Calculated properties

HISS+SOC run on monoclinic ordered GeS0.4Se0.4Te0.2(010) (Cm), d_slab = 3.9 Å finished: ionization potential (IP) = 5.4 eV
TPSS run on orthorhombic ordered CdSe0.5Te0.5(110) (Pmn2_1), d_slab = 8.0 Å finished: ionization potential (IP) = 5.4 eV
r²SCAN+SOC run on BiInS3 (Pnma), (001) surface, 19.5 Å film finished: ionization potential (IP) = 6.2 eV
HSE06 run on ordered MoSe1.5Te0.5, two-dimensional (2D) nanosheet (remark: doubtful) finished: ionization potential (IP) = 5.9 eV
LDA run on PtSnO4, germanium at the tin position (Ge_Sn) in a sheet, 25% Ge doping finished: ionization potential (IP) = 7.8 eV
mBEEF run on rhombohedral Al2Ga2NP3(11-20) (R3m), d_slab = 5.5 Å finished: ionization potential (IP) = 5.8 eV
LDA run on In3Ga2As2Sb3 (R3m), (11-20) surface, 4.4 Å film finished: ionization potential (IP) = 5.1 eV
HSE06+D3 run on Hf3ZrS8 (R-3m), sheet, 1 layer finished: ionization potential (IP) = 7.0 eV